Computed values

[r2SCAN+rVV10] NbS₂Cl₂ in C2/m: ratio of bulk modulus to shear modulus = 1.64, longitudinal acoustic velocity = 3.99 km s⁻¹, sound velocity vT (shear mode) = 2.31 km s⁻¹, vm = 2.57 km s⁻¹, ΘD = 274 K, minimum lattice thermal conductivity = 0.62 W m-1 K-1
[r2SCAN+U] BaLaCoNbO₆ in P1: ratio of bulk modulus to shear modulus = 2.31, longitudinal acoustic velocity = 5.95 km s⁻¹, sound velocity vT (shear mode) = 3.11 km s⁻¹, vm = 3.48 km s⁻¹, ΘD = 438 K, minimum lattice thermal conductivity = 1.2 W m-1 K-1
[r2SCAN+rVV10] Zn₂P₂S₆ in R3̄: ratio of bulk modulus to shear modulus = 1.78, longitudinal acoustic velocity = 4.41 km s⁻¹, sound velocity vT (shear mode) = 2.50 km s⁻¹, vm = 2.78 km s⁻¹, ΘD = 306 K, minimum lattice thermal conductivity = 0.72 W m-1 K-1
[r2SCAN meta-GGA] monoclinic Y₂MoO₆: ratio of bulk modulus to shear modulus = 2.20, longitudinal acoustic velocity = 6.15 km s⁻¹, sound velocity vT (shear mode) = 3.27 km s⁻¹, vm = 3.65 km s⁻¹, ΘD = 466 K, minimum lattice thermal conductivity = 1.3 W m-1 K-1
[r2SCAN meta-GGA] EuBS₃O₁₂ in C2/c: ratio of bulk modulus to shear modulus = 1.62, longitudinal acoustic velocity = 5.16 km s⁻¹, sound velocity vT (shear mode) = 3.00 km s⁻¹, vm = 3.33 km s⁻¹, ΘD = 423 K, minimum lattice thermal conductivity = 1.1 W m-1 K-1
[r2SCAN meta-GGA] Ti₂MoP₂ in P4/mbm (remark: metallic, and in good metals electrons carry most of the heat): ratio of bulk modulus to shear modulus = 1.68, longitudinal acoustic velocity = 7.36 km s⁻¹, sound velocity vT (shear mode) = 4.24 km s⁻¹, vm = 4.70 km s⁻¹, ΘD = 580 K, minimum lattice thermal conductivity = 1.5 W m-1 K-1
[r2SCAN meta-GGA] La₂ScRh₄As₃ in P4̄m2 (remark: metallic, and in good metals electrons carry most of the heat): ratio of bulk modulus to shear modulus = 3.15, longitudinal acoustic velocity = 4.75 km s⁻¹, sound velocity vT (shear mode) = 2.24 km s⁻¹, vm = 2.52 km s⁻¹, ΘD = 282 K, minimum lattice thermal conductivity = 0.72 W m-1 K-1
[r2SCAN+rVV10] Sc₃AsTe₃ in P6₃/m (remark: metallic, and in good metals electrons carry most of the heat): ratio of bulk modulus to shear modulus = 1.48, longitudinal acoustic velocity = 4.02 km s⁻¹, sound velocity vT (shear mode) = 2.40 km s⁻¹, vm = 2.65 km s⁻¹, ΘD = 253 K, minimum lattice thermal conductivity = 0.51 W m-1 K-1
[r2SCAN+U+rVV10] Cs₃V₂Cl₉ in P6₃/mmc: ratio of bulk modulus to shear modulus = 1.93, longitudinal acoustic velocity = 2.86 km s⁻¹, sound velocity vT (shear mode) = 1.58 km s⁻¹, vm = 1.76 km s⁻¹, ΘD = 172 K, minimum lattice thermal conductivity = 0.36 W m-1 K-1
[r2SCAN+rVV10] CsNaS in P4/nmm: ratio of bulk modulus to shear modulus = 1.98, longitudinal acoustic velocity = 3.43 km s⁻¹, sound velocity vT (shear mode) = 1.88 km s⁻¹, vm = 2.10 km s⁻¹, ΘD = 202 K, minimum lattice thermal conductivity = 0.42 W m-1 K-1
[r2SCAN meta-GGA] Y₃MgAg₄ in P4/mmm (remark: metallic, and in good metals electrons carry most of the heat): ratio of bulk modulus to shear modulus = 3.12, longitudinal acoustic velocity = 3.85 km s⁻¹, sound velocity vT (shear mode) = 1.83 km s⁻¹, vm = 2.05 km s⁻¹, ΘD = 216 K, minimum lattice thermal conductivity = 0.52 W m-1 K-1
[r2SCAN+rVV10] AgAuTeSe₃ in P2₁/m: ratio of bulk modulus to shear modulus = 2.05, longitudinal acoustic velocity = 2.76 km s⁻¹, sound velocity vT (shear mode) = 1.50 km s⁻¹, vm = 1.67 km s⁻¹, ΘD = 170 K, minimum lattice thermal conductivity = 0.37 W m-1 K-1
[r2SCAN meta-GGA] RuSeS in Pmn2₁: ratio of bulk modulus to shear modulus = 1.52, longitudinal acoustic velocity = 6.45 km s⁻¹, sound velocity vT (shear mode) = 3.82 km s⁻¹, vm = 4.23 km s⁻¹, ΘD = 491 K, minimum lattice thermal conductivity = 1.2 W m-1 K-1
[r2SCAN meta-GGA] Ti₄In₂CN in P3̄m1 (remark: metallic, and in good metals electrons carry most of the heat): ratio of bulk modulus to shear modulus = 1.41, longitudinal acoustic velocity = 6.66 km s⁻¹, sound velocity vT (shear mode) = 4.02 km s⁻¹, vm = 4.45 km s⁻¹, ΘD = 541 K, minimum lattice thermal conductivity = 1.4 W m-1 K-1
[r2SCAN meta-GGA] Y₂ZrPd₉ in P4/mmm (remark: metallic, and in good metals electrons carry most of the heat): ratio of bulk modulus to shear modulus = 2.17, longitudinal acoustic velocity = 4.91 km s⁻¹, sound velocity vT (shear mode) = 2.62 km s⁻¹, vm = 2.93 km s⁻¹, ΘD = 340 K, minimum lattice thermal conductivity = 0.86 W m-1 K-1
[r2SCAN meta-GGA] Ba₂AuGa₇ in P4̄m2 (remark: metallic, and in good metals electrons carry most of the heat): ratio of bulk modulus to shear modulus = 2.09, longitudinal acoustic velocity = 3.60 km s⁻¹, sound velocity vT (shear mode) = 1.95 km s⁻¹, vm = 2.17 km s⁻¹, ΘD = 229 K, minimum lattice thermal conductivity = 0.52 W m-1 K-1
[r2SCAN meta-GGA] Ca₄Si₂O₇F₂ in P2₁/c: ratio of bulk modulus to shear modulus = 1.81, longitudinal acoustic velocity = 7.37 km s⁻¹, sound velocity vT (shear mode) = 4.15 km s⁻¹, vm = 4.62 km s⁻¹, ΘD = 577 K, minimum lattice thermal conductivity = 1.5 W m-1 K-1
[r2SCAN+rVV10] BaLaAuSe₃ in Cmcm: ratio of bulk modulus to shear modulus = 2.22, longitudinal acoustic velocity = 3.33 km s⁻¹, sound velocity vT (shear mode) = 1.77 km s⁻¹, vm = 1.98 km s⁻¹, ΘD = 193 K, minimum lattice thermal conductivity = 0.41 W m-1 K-1
[r2SCAN meta-GGA] rhombohedral PdAl (remark: metallic, and in good metals electrons carry most of the heat): ratio of bulk modulus to shear modulus = 2.32, longitudinal acoustic velocity = 5.82 km s⁻¹, sound velocity vT (shear mode) = 3.05 km s⁻¹, vm = 3.41 km s⁻¹, ΘD = 418 K, minimum lattice thermal conductivity = 1.1 W m-1 K-1
[r2SCAN meta-GGA] ZrRhIrZn in F4̄3m (remark: metallic, and in good metals electrons carry most of the heat): ratio of bulk modulus to shear modulus = 2.62, longitudinal acoustic velocity = 5.06 km s⁻¹, sound velocity vT (shear mode) = 2.54 km s⁻¹, vm = 2.85 km s⁻¹, ΘD = 341 K, minimum lattice thermal conductivity = 0.91 W m-1 K-1
[r2SCAN meta-GGA] Rh₂SnSb in P2₁/m (remark: metallic, and in good metals electrons carry most of the heat): ratio of bulk modulus to shear modulus = 2.15, longitudinal acoustic velocity = 4.84 km s⁻¹, sound velocity vT (shear mode) = 2.59 km s⁻¹, vm = 2.90 km s⁻¹, ΘD = 326 K, minimum lattice thermal conductivity = 0.80 W m-1 K-1
[r2SCAN meta-GGA] monoclinic NaN₃: ratio of bulk modulus to shear modulus = 2.56, longitudinal acoustic velocity = 4.54 km s⁻¹, sound velocity vT (shear mode) = 2.30 km s⁻¹, vm = 2.58 km s⁻¹, ΘD = 319 K, minimum lattice thermal conductivity = 0.88 W m-1 K-1
[r2SCAN+U] NiSeO3·2H2O in P21/c: ratio of bulk modulus to shear modulus = 2.01, longitudinal acoustic velocity = 5.10 km s⁻¹, sound velocity vT (shear mode) = 2.79 km s⁻¹, vm = 3.11 km s⁻¹, ΘD = 437 K, minimum lattice thermal conductivity = 1.3 W m-1 K-1
[r2SCAN meta-GGA] Au2AgGe in P4/mmm (remark: metallic, and in good metals electrons carry most of the heat): ratio of bulk modulus to shear modulus = 7.05, longitudinal acoustic velocity = 3.18 km s⁻¹, sound velocity vT (shear mode) = 1.10 km s⁻¹, vm = 1.25 km s⁻¹, ΘD = 142 K, minimum lattice thermal conductivity = 0.44 W m-1 K-1
[r2SCAN+U] Cu₂CoMn₃(PO₄)₆ in P1: ratio of bulk modulus to shear modulus = 2.74, longitudinal acoustic velocity = 7.49 km s⁻¹, sound velocity vT (shear mode) = 3.71 km s⁻¹, vm = 4.16 km s⁻¹, ΘD = 547 K, minimum lattice thermal conductivity = 1.6 W m-1 K-1
[r2SCAN meta-GGA] Sc2CrSi2 in C2/m (remark: metallic, and in good metals electrons carry most of the heat): ratio of bulk modulus to shear modulus = 1.48, longitudinal acoustic velocity = 7.15 km s⁻¹, sound velocity vT (shear mode) = 4.26 km s⁻¹, vm = 4.72 km s⁻¹, ΘD = 541 K, minimum lattice thermal conductivity = 1.3 W m-1 K-1
[r2SCAN+rVV10] In₂BiSb in P4̄m2: ratio of bulk modulus to shear modulus = 2.16, longitudinal acoustic velocity = 3.25 km s⁻¹, sound velocity vT (shear mode) = 1.74 km s⁻¹, vm = 1.94 km s⁻¹, ΘD = 175 K, minimum lattice thermal conductivity = 0.34 W m-1 K-1
[r2SCAN meta-GGA] Sr2PdPt3Zn4 in P-4m2 (remark: metallic, and in good metals electrons carry most of the heat): ratio of bulk modulus to shear modulus = 3.47, longitudinal acoustic velocity = 3.72 km s⁻¹, sound velocity vT (shear mode) = 1.69 km s⁻¹, vm = 1.91 km s⁻¹, ΘD = 212 K, minimum lattice thermal conductivity = 0.55 W m-1 K-1
[r2SCAN meta-GGA] La₂PtCu₃Ge₄ in P4̄m2 (remark: metallic, and in good metals electrons carry most of the heat): ratio of bulk modulus to shear modulus = 2.37, longitudinal acoustic velocity = 4.43 km s⁻¹, sound velocity vT (shear mode) = 2.31 km s⁻¹, vm = 2.58 km s⁻¹, ΘD = 291 K, minimum lattice thermal conductivity = 0.72 W m-1 K-1
[r2SCAN meta-GGA] Sc₃Pt₄Al₇ in C2/m (remark: metallic, and in good metals electrons carry most of the heat): ratio of bulk modulus to shear modulus = 2.76, longitudinal acoustic velocity = 5.01 km s⁻¹, sound velocity vT (shear mode) = 2.48 km s⁻¹, vm = 2.78 km s⁻¹, ΘD = 322 K, minimum lattice thermal conductivity = 0.84 W m-1 K-1
[r2SCAN meta-GGA] spinel Sn₃N₄ in Fd3̄m: ratio of bulk modulus to shear modulus = 1.75, longitudinal acoustic velocity = 6.67 km s⁻¹, sound velocity vT (shear mode) = 3.80 km s⁻¹, vm = 4.23 km s⁻¹, ΘD = 533 K, minimum lattice thermal conductivity = 1.4 W m-1 K-1
[r2SCAN meta-GGA] LaYAgAu in F4̄3m (remark: metallic, and in good metals electrons carry most of the heat): ratio of bulk modulus to shear modulus = 3.76, longitudinal acoustic velocity = 3.36 km s⁻¹, sound velocity vT (shear mode) = 1.49 km s⁻¹, vm = 1.68 km s⁻¹, ΘD = 170 K, minimum lattice thermal conductivity = 0.41 W m-1 K-1